First-principles data

Compound	Symmetry	Functional	Electronic density of states at the Fermi level N(EF) [per eV per atom]
Ta5Rh	No. 12	DFT-r2SCAN	0.55